potassium gold oxide (KAuO₂) (Cmcm), (100)-oriented surface, d_slab = 10.8 Å by DFT-HSE06 -> calculated energy band gap 2.68 eV
cesium vanadium sulfide (CsVS₃) (P1̄) by DFT-PBEsol -> net spin moment 0.09 μ_B/atom
magnesium bismuth oxide (MgBi₂O₆) (P4₂/mnm), P incorporated on the O sublattice (site 2 of 2), 1 out of 24 by DFT-HSE06 -> calculated occupied-unoccupied gap 0.000 eV
Ti-Nb-Zn compound Ti₉NbZn₂ (P4/mmm), Hf incorporated on the Ti sublattice (site 2 of 4), 1 out of 18 by DFT-PBEsol -> substitution energy E_sub 0.20 eV
Ir2Rh7 (P-31m), (11-20) surface, 7.0 Å film by DFT-PBEsol -> vacuum work function 5.02 eV
Ir-Ni compound Ir₃Ni (P6̄m2), neutral Ir vacancy (next to 12 Ir), iridium-rich, 36 atoms/cell by r2SCAN+SOC (remark: doubtful: it includes the strain energy of another functional's geometry) -> formation energy E_f 0.86 eV
rhombohedral BaTiO₃ (R3m), Na incorporated on the Ba sublattice, 1 out of 9 by DFT-r2SCAN -> substitution energy E_sub 5.11 eV
Cs₆TeSO₈F₂ (F4̄3m) by SevenNet-l3i5 (machine-learned potential) -> formation energy -1.86 eV/atom